Calculated properties

We ran r2SCAN+rVV10 on hexagonal Ca3Al4Sn2 (P-62m) and found that its energy of formation is -0.44 eV per atom.
When orthorhombic HfPbGe2O8 (Cmmm) is calculated with DFT (LDA), the energy of formation is -2.18 eV per atom.
When orthorhombic TaTiCo4Al4 (Cmmm) is calculated with DFT (LDA) (remark: doubtful: it includes the strain energy of another functional's geometry), the energy of formation is -0.30 eV per atom.
We ran DFT-PBEsol on trigonal Nb4CN3 (P-3m1) and found that its energy of formation is -1.15 eV per atom.
When cubic ordered K0.5Li1.5O (Pn-3m) is calculated with MACE-MPA-0 (machine-learned potential), the energy of formation is -1.28 eV per atom.
We ran DFT-r2SCAN on monoclinic Mg4CdZnS6 (P2/m) and found that its energy of formation is -1.35 eV per atom.
We ran rVV10 on Y2CBr2 (R-3m) and found that its energy of formation is -1.53 eV per atom.
We ran DFT-PBEsol on half-Heusler NbFeBi and found that its energy of formation is -0.02 eV per atom.